Simulation summary

With rev-vdW-DF2, we obtain for Ir(Me-amd)(CO)2 adsorbed on Ir(111) precovered with 15.5 Zn per nm² (1.61 nm² cell, Me-amd: N,N'-dimethylacetamidinate) a net Bader charge on the adsorbate of -0.37 e, a work function change on adsorption of -0.67 eV and a highest harmonic wavenumber of the adsorbate of 3030 cm-1.